Relaxed structures from a DFT study of Bi on P's site at the In core of the 30° Shockley partial in InP (F-43m)

They can include metastable forms and reference structures, such as a clean host or a free molecule. Learned potentials proposed many of the starting structures, and made any amorphous part.

The host after the guest has left (288 In and 288 P atoms), relaxed in r2SCAN:
576
Lattice="22.3452 -20.4671 0.9988 21.172 20.4671 -0.9253 0 0 16.707" pbc="T T T"
P 13.007 9.791 -0.402
In 27.553 7.217 -0.251
P 27.514 9.773 -0.254
In 15.436 10.631 -0.272
In 29.91 10.637 -0.335
In 17.969 3.837 -0.151
P 17.895 6.388 -0.223
P 25.145 6.372 -0.189
In 20.314 7.227 -0.188
P 20.285 9.782 -0.205
In 22.698 10.628 -0.2
P 15.466 13.192 -0.248
P 22.7 13.185 -0.163
In 17.889 14.043 -0.168
In 25.105 14.035 -0.197
P 22.813 2.967 -0.102
In 25.221 3.815 -0.126
P 17.963 16.601 -0.07
P 25.131 16.591 -0.114
In 20.387 17.47 -0.054
In 15.859 0.442 0.038
In 22.944 0.413 0.035
P 13.522 -0.48 0.143
P 18.296 -3.831 0.209
In 20.704 -2.983 0.176
In 27.998 -2.98 0.246
In 13.549 -3.036 0.296
P 30.534 -7.221 0.394
P 32.986 -3.715 0.38
In 11.177 -6.57 0.486
In 32.95 -6.296 0.489
P 11.227 -4.053 0.496
In 33.537 0.622 0.5
P 8.738 -7.286 0.624
In 6.347 -3.006 0.74
In 35.459 -2.948 0.824
P 6.396 -0.442 0.874
In 4.062 0.47 0.994
P 42.969 -0.439 1.107
In 40.572 0.422 1.183
P 4.409 3.005 1.246
P 35.782 -0.452 1.262
In 6.861 3.835 1.307
P 6.923 6.391 1.423
In 35.917 3.895 1.485
P 35.98 6.444 1.547
P 9.977 -0.638 1.633
In 9.361 7.208 1.62
P 11.893 2.922 1.72
P 33.578 3.007 1.7
In 31.15 7.286 1.72
P 31.132 9.832 1.74
In 11.795 10.676 1.666
In 14.303 3.827 1.848
P 14.245 6.384 1.767
P 28.764 6.388 1.833
P 16.654 9.786 1.827
In 26.312 10.625 1.841
In 28.826 3.827 1.874
P 21.524 6.377 1.908
In 16.669 7.229 1.855
In 23.936 7.222 1.896
P 23.904 9.779 1.885
In 19.075 10.631 1.883
P 19.094 13.189 1.92
P 26.306 13.182 1.876
In 21.508 14.044 1.936
P 19.183 2.976 1.958
P 26.429 2.967 1.966
In 21.596 3.822 1.974
P 21.569 16.601 2.027
In 23.979 17.468 2.001
P 24.18 -0.441 2.122
P 31.547 -0.338 2.098
In 12.245 0.411 2.145
In 19.346 0.427 2.139
In 26.582 0.412 2.092
In 21.94 -16.618 2.247
P 16.945 -0.427 2.189
P 19.534 -17.483 2.292
P 22.009 -14.06 2.335
In 24.424 -13.207 2.342
In 21.998 -6.39 2.342
P 21.931 -3.835 2.268
In 17.102 -2.981 2.302
In 24.346 -2.992 2.277
In 17.208 -13.188 2.39
P 17.206 -10.634 2.425
P 24.449 -10.647 2.374
In 19.614 -9.79 2.376
In 26.87 -9.799 2.419
P 19.586 -7.235 2.36
P 26.866 -7.239 2.389
In 14.753 -6.405 2.449
P 14.708 -3.848 2.411
P 29.257 -3.818 2.357
In 31.662 -2.858 2.393
In 29.289 -6.377 2.46
In 9.963 -3.104 2.479
P 31.728 -10.683 2.565
In 12.376 -9.82 2.567
P 12.357 -7.27 2.611
P 34.162 -7.216 2.6
In 7.533 -6.437 2.718
In 36.598 -6.405 2.832
P 7.56 -3.885 2.777
In 7.827 0.431 2.804
P 36.657 -3.847 2.922
In 39.095 -2.993 3.018
P 2.983 -0.439 3.103
In 0.595 0.436 3.163
P 39.346 -0.442 3.253
In 36.956 0.455 3.319
P 8.137 2.931 3.379
P 37.111 3.009 3.555
In 34.769 7.255 3.65
In 10.594 3.727 3.748
In 32.375 3.908 3.733
P 10.586 6.311 3.731
P 32.353 6.457 3.794
In 13.002 7.215 3.837
P 13.007 9.789 3.775
In 29.924 10.659 3.836
In 27.553 7.236 3.919
P 27.524 9.792 3.921
In 15.433 10.636 3.906
P 15.459 13.198 3.932
P 15.526 2.971 3.973
P 30.014 2.986 3.976
In 17.953 3.818 4.031
In 25.216 3.823 4.041
P 17.888 6.375 3.955
P 25.149 6.38 3.983
In 20.308 7.222 3.99
P 20.287 9.78 3.972
In 22.701 10.632 3.977
P 22.717 13.192 4.013
In 17.883 14.043 4.008
In 25.126 14.05 3.979
In 30.16 0.422 4.065
P 22.814 2.97 4.069
P 17.947 16.602 4.103
P 25.193 16.613 4.06
In 20.368 17.463 4.124
P 20.579 -0.438 4.212
P 27.767 -0.441 4.212
In 15.658 0.426 4.239
In 22.973 0.418 4.196
P 23.134 -17.473 4.335
In 25.554 -16.61 4.341
In 18.341 -16.615 4.392
P 25.63 -14.054 4.435
In 20.803 -13.202 4.429
P 23.213 -7.238 4.438
P 18.317 -3.842 4.383
P 25.574 -3.84 4.384
In 20.719 -2.99 4.35
In 27.997 -2.987 4.415
P 13.22 -0.436 4.371
P 18.395 -14.055 4.471
In 28.055 -13.208 4.503
P 20.817 -10.643 4.463
P 28.091 -10.646 4.52
In 15.999 -9.804 4.524
In 23.231 -9.796 4.458
P 15.974 -7.251 4.52
In 18.377 -6.397 4.451
In 25.633 -6.396 4.465
P 32.966 -3.743 4.544
In 13.476 -2.987 4.477
P 13.6 -10.666 4.621
In 30.518 -9.796 4.632
P 30.529 -7.223 4.571
In 11.114 -6.361 4.672
In 32.949 -6.325 4.662
P 11.058 -3.768 4.69
P 8.732 -7.255 4.799
In 6.436 -2.999 4.908
In 35.413 -2.998 5.001
P 6.744 -0.439 4.998
In 4.299 0.428 5.138
P 42.892 -0.445 5.292
P 35.72 -0.447 5.399
In 40.508 0.433 5.359
P 4.449 2.983 5.412
In 6.886 3.818 5.464
P 6.935 6.381 5.586
In 35.982 3.906 5.671
P 35.97 6.449 5.738
In 33.541 0.667 5.795
In 9.366 7.208 5.789
In 11.797 10.674 5.844
P 11.843 2.887 5.928
P 33.558 3.147 5.871
P 14.231 6.361 5.949
In 31.143 7.283 5.885
P 31.129 9.829 5.909
In 14.275 3.796 6.037
In 28.798 3.844 6.044
P 28.753 6.399 6.007
In 16.659 7.216 6.031
P 16.651 9.777 6
In 26.31 10.62 6.018
P 19.189 2.974 6.131
P 26.409 2.971 6.139
In 21.6 3.821 6.149
P 21.526 6.375 6.083
In 23.937 7.22 6.071
P 23.902 9.776 6.061
In 19.073 10.627 6.057
P 19.097 13.186 6.09
P 26.3 13.174 6.059
In 21.512 14.043 6.107
P 31.369 -0.442 6.233
P 21.577 16.601 6.191
In 23.987 17.477 6.157
P 16.964 -0.438 6.284
P 24.148 -0.446 6.307
In 19.358 0.424 6.271
In 26.539 0.417 6.272
In 21.93 -16.612 6.43
P 19.521 -17.476 6.475
P 22.003 -14.055 6.513
In 24.417 -13.198 6.521
P 19.581 -7.237 6.545
In 21.993 -6.395 6.523
P 14.708 -3.859 6.536
P 21.926 -3.84 6.453
P 29.251 -3.82 6.541
In 17.1 -2.99 6.457
In 24.339 -2.995 6.456
In 17.206 -13.189 6.572
P 17.201 -10.636 6.611
P 24.447 -10.641 6.55
In 19.611 -9.793 6.557
In 26.869 -9.798 6.6
P 26.864 -7.237 6.567
In 14.757 -6.414 6.606
In 29.288 -6.385 6.643
In 31.69 -2.981 6.605
In 12.106 0.403 6.567
P 31.73 -10.684 6.739
In 12.374 -9.83 6.699
P 12.359 -7.28 6.698
P 34.161 -7.219 6.782
In 7.527 -6.451 6.908
In 9.929 -3.103 6.919
In 36.592 -6.392 7.011
P 7.53 -3.904 6.999
P 36.638 -3.826 7.111
In 39.086 -2.998 7.194
P 3.011 -0.428 7.19
In 7.688 0.448 7.231
In 0.615 0.436 7.278
P 39.278 -0.44 7.427
In 36.89 0.455 7.569
P 8.094 2.967 7.581
P 9.936 -0.63 7.745
P 37.094 3.007 7.76
In 34.761 7.284 7.845
In 10.564 3.747 7.944
P 10.577 6.325 7.91
In 32.336 3.925 7.995
P 32.347 6.47 7.964
In 12.999 7.218 8.014
P 13.007 9.79 7.952
In 29.91 10.638 8.009
P 15.557 2.975 8.147
P 29.981 3.002 8.141
P 17.897 6.386 8.13
In 27.545 7.223 8.105
P 20.287 9.78 8.148
P 27.512 9.778 8.101
In 15.435 10.637 8.078
P 15.465 13.201 8.099
In 17.971 3.835 8.204
In 25.21 3.819 8.227
P 25.14 6.374 8.163
In 20.316 7.225 8.167
In 22.7 10.626 8.155
P 22.702 13.183 8.191
In 17.891 14.044 8.178
In 25.107 14.033 8.157
P 25.134 16.589 8.239
In 30.127 0.459 8.284
P 22.806 2.966 8.25
P 17.963 16.603 8.267
In 20.388 17.471 8.292
P 20.526 -0.435 8.395
P 27.75 -0.443 8.362
In 15.861 0.442 8.392
In 22.929 0.412 8.377
P 23.144 -17.475 8.501
In 25.565 -16.613 8.5
In 20.7 -2.987 8.527
P 13.524 -0.481 8.497
In 18.331 -16.618 8.577
P 25.633 -14.057 8.601
In 20.798 -13.206 8.609
P 20.817 -10.648 8.641
In 23.23 -9.799 8.638
P 23.213 -7.243 8.616
In 18.362 -6.391 8.63
In 25.631 -6.398 8.643
P 18.293 -3.834 8.562
P 25.571 -3.842 8.559
In 13.549 -3.036 8.649
In 27.99 -2.987 8.603
P 18.389 -14.058 8.651
In 28.062 -13.222 8.67
P 28.092 -10.657 8.694
In 15.984 -9.795 8.705
P 15.954 -7.239 8.701
P 13.573 -10.628 8.8
In 30.518 -9.804 8.809
P 30.528 -7.231 8.752
In 11.177 -6.571 8.839
In 32.951 -6.335 8.849
P 11.228 -4.055 8.85
P 32.981 -3.755 8.753
P 8.738 -7.286 8.974
In 6.349 -3.006 9.093
In 35.423 -2.918 9.201
P 6.402 -0.443 9.227
In 4.07 0.471 9.345
P 42.942 -0.436 9.442
In 40.54 0.424 9.501
P 35.588 -0.38 9.607
P 4.413 3.005 9.599
In 6.864 3.834 9.661
P 6.924 6.39 9.777
In 35.913 3.887 9.874
P 35.966 6.437 9.913
P 9.98 -0.639 9.988
In 9.362 7.207 9.974
In 11.797 10.67 10.024
P 11.894 2.922 10.074
P 33.515 3.11 10.053
P 14.245 6.384 10.121
In 31.138 7.294 10.063
P 31.128 9.838 10.086
In 14.304 3.827 10.202
P 28.758 6.388 10.187
In 16.67 7.229 10.207
P 16.655 9.786 10.175
P 23.905 9.778 10.241
In 19.076 10.631 10.234
In 26.313 10.624 10.199
P 26.306 13.181 10.232
P 19.185 2.974 10.314
P 26.417 2.969 10.319
In 21.599 3.82 10.333
In 28.815 3.829 10.265
P 21.526 6.375 10.264
In 23.938 7.221 10.255
P 19.095 13.189 10.267
In 21.509 14.044 10.287
P 31.27 -0.452 10.357
In 26.535 0.414 10.436
P 21.57 16.602 10.374
In 23.98 17.468 10.351
P 16.948 -0.428 10.543
P 24.145 -0.448 10.468
In 12.247 0.411 10.499
In 19.349 0.425 10.495
P 19.526 -17.485 10.646
In 21.935 -16.62 10.6
P 21.923 -3.841 10.621
In 24.336 -2.997 10.631
P 22.004 -14.062 10.688
In 24.42 -13.212 10.695
P 24.444 -10.653 10.727
In 19.608 -9.796 10.731
P 19.58 -7.24 10.714
P 26.854 -7.25 10.744
In 21.991 -6.395 10.696
P 29.228 -3.842 10.721
In 17.102 -2.981 10.656
In 17.198 -13.194 10.751
P 17.199 -10.64 10.781
In 26.865 -9.809 10.774
In 14.752 -6.406 10.803
In 29.277 -6.399 10.822
P 14.709 -3.848 10.764
In 9.964 -3.104 10.832
In 31.644 -2.952 10.768
In 33.508 0.66 10.811
P 31.729 -10.685 10.92
In 12.375 -9.821 10.923
P 12.357 -7.271 10.965
P 34.166 -7.223 10.963
In 7.534 -6.438 11.071
P 7.561 -3.886 11.131
In 36.599 -6.397 11.179
In 7.829 0.429 11.159
P 36.659 -3.837 11.267
In 39.106 -3.008 11.364
P 2.98 -0.439 11.446
In 0.593 0.436 11.495
P 39.357 -0.457 11.577
In 36.961 0.378 11.684
P 8.138 2.93 11.733
P 37.095 2.959 11.917
In 34.772 7.262 12.024
In 10.595 3.726 12.102
P 10.586 6.31 12.085
P 32.338 6.518 12.149
P 13.007 9.787 12.133
In 32.372 3.989 12.163
In 13.002 7.214 12.192
In 29.924 10.659 12.189
P 15.527 2.971 12.328
P 30.03 2.958 12.325
P 17.888 6.375 12.308
P 25.153 6.376 12.341
In 20.308 7.223 12.345
In 27.558 7.23 12.284
P 20.286 9.781 12.325
P 27.525 9.788 12.278
In 15.434 10.633 12.254
In 22.701 10.633 12.331
P 15.461 13.193 12.274
In 25.124 14.052 12.333
P 22.82 2.969 12.429
In 17.954 3.818 12.386
In 25.224 3.819 12.41
P 22.715 13.194 12.367
In 17.885 14.037 12.358
P 25.19 16.614 12.414
In 30.07 0.37 12.454
P 17.955 16.593 12.451
In 20.372 17.463 12.472
P 27.685 -0.46 12.553
P 20.583 -0.438 12.572
In 15.661 0.426 12.594
In 22.978 0.417 12.562
P 23.133 -17.474 12.684
In 18.314 -16.628 12.744
In 25.553 -16.611 12.693
P 25.557 -3.851 12.738
P 18.317 -3.841 12.737
In 20.719 -2.99 12.705
P 13.222 -0.435 12.725
P 18.387 -14.065 12.825
P 25.63 -14.055 12.788
In 20.795 -13.21 12.783
P 20.811 -10.65 12.817
In 23.225 -9.803 12.813
P 23.204 -7.246 12.792
In 18.377 -6.396 12.806
In 25.623 -6.406 12.821
In 13.476 -2.987 12.831
In 27.976 -2.997 12.784
In 28.055 -13.208 12.856
P 28.092 -10.646 12.874
In 16 -9.801 12.882
P 15.975 -7.249 12.874
P 30.534 -7.222 12.928
P 32.992 -3.73 12.905
P 13.602 -10.66 12.978
In 30.52 -9.795 12.987
In 11.114 -6.36 13.026
In 32.955 -6.313 13.021
P 11.059 -3.768 13.044
P 8.732 -7.255 13.152
In 6.434 -3 13.261
In 35.458 -2.96 13.368
P 6.738 -0.439 13.351
In 4.291 0.428 13.488
P 42.908 -0.446 13.627
In 40.528 0.434 13.686
In 33.557 0.654 13.664
P 35.84 -0.462 13.83
P 4.446 2.983 13.765
In 6.885 3.818 13.818
P 6.934 6.38 13.94
In 35.95 3.873 14.035
P 35.978 6.43 14.096
In 9.365 7.208 14.143
P 33.544 3.143 14.235
In 11.795 10.679 14.199
P 11.842 2.887 14.282
P 14.231 6.36 14.303
In 31.135 7.299 14.258
P 31.127 9.842 14.268
In 14.274 3.796 14.39
In 28.842 3.811 14.417
P 21.527 6.376 14.437
P 28.761 6.376 14.364
In 16.658 7.217 14.383
In 23.94 7.219 14.427
P 16.65 9.778 14.352
P 23.903 9.776 14.416
In 19.071 10.628 14.411
In 26.311 10.62 14.373
P 19.093 13.187 14.446
P 26.299 13.175 14.413
P 31.373 -0.397 14.529
P 19.191 2.975 14.486
P 26.434 2.969 14.502
In 21.603 3.821 14.506
In 21.508 14.045 14.461
P 21.573 16.604 14.546
In 23.983 17.479 14.512
P 16.968 -0.436 14.64
In 19.363 0.425 14.63
P 24.162 -0.443 14.674
In 26.559 0.416 14.659
P 19.517 -17.477 14.819
In 21.925 -16.614 14.777
P 21.925 -3.839 14.808
In 17.102 -2.988 14.812
In 24.338 -2.995 14.814
P 22.003 -14.057 14.864
In 17.204 -13.193 14.928
In 24.416 -13.199 14.873
P 24.447 -10.642 14.903
In 19.611 -9.794 14.912
P 19.582 -7.237 14.899
P 26.864 -7.238 14.919
In 21.994 -6.394 14.878
P 14.71 -3.857 14.891
P 29.256 -3.817 14.891
In 31.681 -2.908 14.931
In 12.103 0.403 14.92
P 17.204 -10.637 14.966
In 26.869 -9.797 14.953
In 14.758 -6.412 14.96
In 29.287 -6.377 14.995
P 31.73 -10.684 15.093
In 12.374 -9.824 15.056
P 12.36 -7.275 15.053
P 34.161 -7.214 15.139
In 7.527 -6.453 15.262
In 9.927 -3.103 15.272
In 36.601 -6.413 15.362
P 7.528 -3.905 15.353
P 36.668 -3.861 15.454
In 39.106 -3.007 15.55
P 3.006 -0.426 15.544
In 0.608 0.437 15.63
In 7.682 0.447 15.584
P 39.409 -0.464 15.782
In 37.031 0.388 15.934
P 8.092 2.966 15.935
P 9.932 -0.629 16.097
P 37.11 2.967 16.105
In 34.767 7.292 16.189
In 10.562 3.746 16.298
P 10.576 6.324 16.264
P 32.354 6.489 16.323
In 32.404 3.944 16.385
In 12.997 7.219 16.368
P 15.556 2.976 16.5
P 30.042 2.98 16.51
P 27.814 -0.433 16.735
In 30.237 0.414 16.699
P 20.537 -0.431 16.754
P 23.14 -17.474 16.851
In 18.324 -16.625 16.928
In 25.562 -16.613 16.852
P 25.578 -3.838 16.912
P 18.397 -14.064 17.002
P 25.634 -14.056 16.954
In 20.802 -13.207 16.962
In 28.062 -13.218 17.023
P 28.095 -10.653 17.047
P 20.82 -10.647 16.994
In 23.233 -9.797 16.991
P 23.217 -7.24 16.969
In 18.365 -6.387 16.984
In 25.636 -6.394 16.996
In 15.989 -9.79 17.058
P 15.957 -7.234 17.055
P 13.579 -10.62 17.152
In 30.521 -9.795 17.162
